Simulation summary

DFT-LDA gives the Ge(As) defect in As1 Sc1 Te1 (No. 129) (1 of 8 replaced) a density of states within about 0.4 eV of the Fermi level of 0.317 states/eV per atom. DFT (PBEsol) predicts that Bi substituting for In (11-fold site) in Ni2In3 (P-3m1) (1 in 18) (remark: doubtful: the average over energy may be far from the value at the Fermi level itself, and can even change the other way) has a density of states within about 0.4 eV of the Fermi level of 0.354 states/eV per atom. r2SCAN+D3(BJ) gives the neutral In(i) defect in In6 Mg6 Sr1 (No. 12) (periodic cell with 26 atoms) a density of states within about 0.4 eV of the Fermi level of 0.326 states/eV per atom. SOGGA gives a neutral Bi-on-Ni antisite (12-fold site) in Ni5GaBi (P4/mmm) (28-atom cell) a density of states within about 0.4 eV of the Fermi level of 0.589 states/eV per atom. hybrid DFT (HSE06) predicts that Ge3 Y5 (No. 193) has a density of states within about 0.4 eV of the Fermi level of 0.412 states/eV per atom. DFT (PBEsol) predicts that the neutral Cu(Ti) defect in Cu2 Ge4 Hf1 Ti1 (No. 99) (periodic cell with 32 atoms) has a density of states within about 0.4 eV of the Fermi level of 0.382 states/eV per atom. DFT (r2SCAN) gives Sr2Pd2CuGe3 (Pm) a density of states within about 0.4 eV of the Fermi level of 0.499 states/eV per atom. r2SCAN+D3(BJ)-ATM gives the Zn(Li) defect in Li3 O12 Sr1 Ta4 (No. 204) (1 of 6 replaced) a density of states within about 0.4 eV of the Fermi level of 0.175 states/eV per atom. DFT (r2SCAN) predicts that the Mn(Ru) defect in Al3 Ru4 Ti1 (No. 139) (1 of 16 replaced) has a density of states within about 0.4 eV of the Fermi level of 0.590 states/eV per atom, a spin polarisation near the Fermi level of -4.25 %, a net spin moment of the cell of 4.015 μB and a largest spin moment on one atom of 3.615 μB. DFT (r2SCAN) predicts that the neutral Vac(Al) defect (next to 10 Al) in Al11 Fe1 La1 (No. 2) (periodic cell with 26 atoms) has a density of states within about 0.4 eV of the Fermi level of 0.416 states/eV per atom. hybrid DFT (HSE06) gives the neutral Vac(W) defect in Cr2 W1 (No. 227) (periodic cell with 24 atoms) a density of states within about 0.4 eV of the Fermi level of 0.648 states/eV per atom. HSEsol gives Ge2 Nb5 Sb1 (No. 69) a density of states within about 0.4 eV of the Fermi level of 0.434 states/eV per atom.